orthorhombic ordered Hf$_{0.5}$Ti$_{0.5}$Si (Pmn2$_{1}$)
functional: DFT-PBE
DOS near E$_{F}$ (about ±0.2 eV): 0.270 states/eV per atom

tetragonal BaGeSi (I4$_{1}$md)
functional: optB88-vdW
remark: doubtful: it includes the strain energy of another functional's geometry
E$_{f}$: -0.43 eV/atom